LaGdPd$_{2}$P$_{2}$O$_{2}$ (P4mm) was studied in HSE06, where its calculated bandgap equals 0.00 eV.
Within r2SCAN, La$_{6}$Pt$_{2}$C (P2$_{1}$/c) is found to have a DOS at E$_{F}$ with SOC of 0.96 per eV per atom and an atomisation energy per atom including spin-orbit effects of 5.22 eV per atom.
C$_{24}$H$_{40}$N$_{2}$O$_{12}$ (P$\bar{1}$) was studied in r2SCAN+rVV10, where its average Bader volume of C equals 9.1 Å3, its average Bader volume of H equals 4.8 Å3, its average Bader volume of O equals 17.2 Å3 and its average Bader volume of N equals 10.5 Å3.
C10H18N4O6 (P-1) was studied in r2SCAN+rVV10, where its avg. Bader charge (C) equals 0.88 e, its avg. Bader charge (H) equals 0.22 e, its avg. Bader charge (O) equals -1.27 e and its avg. Bader charge (N) equals -1.28 e.
Within r2SCAN, ScZr$_{2}$NiAu$_{2}$Al$_{3}$ (Amm2) is found to have a volume-normalized absorption cross section of a small nanosphere in water (400–700 nm) of 15 μm²/μm³ and a volume-normalized absorption cross section of a small nanosphere in water (700–1350 nm) of 5.2 μm²/μm³.
Within r2SCAN, Ag3Au5 (Pmm2) is found to have a DOS at E$_{F}$ with SOC of 0.29 per eV per atom.
SrPdGe (I41md) was studied in r2SCAN, where its energy width ΔE of the hyperbolic window equals 0.00 eV and its mean imaginary dielectric constant ε₂ due to interband transitions at wavelengths of 800 to 2500 nm equals 39.
CuScTe$_{2}$ (C2/m) was studied in r2SCAN+rVV10, where its avg. Bader charge (Cu) equals 0.21 e, its avg. Bader charge (Sc) equals 1.66 e and its avg. Bader charge (Te) equals -0.93 e.
In$_{2}$GaI$_{3}$ (Immm) was studied in r2SCAN+rVV10, where its electron DOS mass m$_{de}$ equals 0.45 m_0, its effective density of states for electrons at T = 300 K equals 7.6e+18 per cm³, its energy of the next conduction band above the lowest one equals 0.84 eV, its hole effective mass equals 0.26 m_0, its m$_{h}$* (DOS) equals 0.42 m_0 and its valence-band effective DOS at 300 K equals 6.9e+18 per cm³.
Within r2SCAN, LaAu3Al3 (Pmmn) is found to have an elastic stiffness C11 of 173 GPa, an elastic stiffness C12 of 96.3 GPa, an elastic stiffness C13 of 79.1 GPa, an elastic stiffness C22 of 124 GPa, an elastic stiffness C23 of 74.4 GPa and an elastic stiffness C33 of 185 GPa.
Within r2SCAN, TaWB2 (Amm2) is found to have an elastic stiffness C44 of 253 GPa, an elastic stiffness C55 of 203 GPa and an elastic stiffness C66 of 268 GPa.
Within r2SCAN, LaZrPd$_{6}$ (P4/mmm) is found to have a bulk modulus K of 145 GPa.